Crystal  Space group  Functional  Calculated minimum direct energy gap [eV]
triclinic CaZn(SeCN)4  P1, #1  r2SCAN  3.49